First-principles data

DFT (PBEsol) run on MgSc2SnN4 in #25 finished: heat of formation = -1.11 eV/atom
r2SCAN meta-GGA run on Hg2ZnSTe2 in #119 finished: heat of formation = -0.33 eV/atom
PET-OMat-S (machine-learned potential) run on NbMoS4 in #164 (remark: doubtful: it includes the strain energy of another functional's geometry) finished: heat of formation = -0.93 eV/atom
r2SCAN meta-GGA run on Pt3PdGe4 in #6 finished: heat of formation = -0.47 eV/atom
MACE-MPA-0 (machine-learned potential) run on Sc2GeTe in P3m1 finished: heat of formation = -0.93 eV/atom
BEEF-vdW run on AlGa3Sn4S4 in #6 (remark: doubtful: it includes the strain energy of another functional's geometry) finished: heat of formation = -0.37 eV/atom
PBEsol+D3(BJ) run on Li5BiO5 in #12 (remark: doubtful: it includes the strain energy of another functional's geometry) finished: heat of formation = -1.74 eV/atom
DFT (PBEsol) run on Au7Ni3 in C2/m finished: heat of formation = 0.07 eV/atom
r2SCAN meta-GGA run on Ga4N3P in #8 finished: heat of formation = -0.41 eV/atom
WC run on Na2AgCoCl6 in #164 (remark: doubtful: it includes the strain energy of another functional's geometry) finished: heat of formation = -1.03 eV/atom
DFT-LDA run on Cu5Pt7 in P3m1 (remark: doubtful: it includes the strain energy of another functional's geometry) finished: heat of formation = -0.02 eV/atom
PET-MAD-S 1.6 (machine-learned potential) run on Ag3CuCl8 in #166 finished: heat of formation = -0.49 eV/atom
r2SCAN meta-GGA run on In5GaNAs5 in #8 finished: heat of formation = -0.26 eV/atom
DFT (PBEsol) run on Mn2CuGaN in #123 (remark: not the ground state) finished: heat of formation = -0.18 eV/atom
PBEsol+D3 run on Sr2GeO2S2 in C2/m finished: heat of formation = -2.11 eV/atom
mBEEF run on NbVRu3Ge2 in R3m (remark: doubtful: it includes the strain energy of another functional's geometry) finished: heat of formation = -0.53 eV/atom
r2SCAN-L run on AsAl3N3Sb in Cm (remark: doubtful: it includes the strain energy of another functional's geometry) finished: heat of formation = -0.74 eV/atom
PET-MAD-S 1.6 (machine-learned potential) run on Ga3AlPSb3 in Pmm2 finished: heat of formation = -0.29 eV/atom
r2SCAN meta-GGA run on Ta2W3Ge in #65 finished: heat of formation = 0.06 eV/atom
WC run on PbGa2 in I4/mmm (remark: doubtful: it includes the strain energy of another functional's geometry) finished: heat of formation = 0.06 eV/atom
OFR2 run on Au2Pd4Sn3 in #2 (remark: doubtful: it includes the strain energy of another functional's geometry) finished: heat of formation = -0.29 eV/atom
DFT (PBEsol) run on IrNi2Si4 in R-3m finished: heat of formation = -0.51 eV/atom
r2SCAN meta-GGA run on TaNbW2Si4C8 in #8 finished: heat of formation = 0.03 eV/atom
r2SCAN meta-GGA run on Mg2SnGe2O8 in C2/m finished: heat of formation = -2.19 eV/atom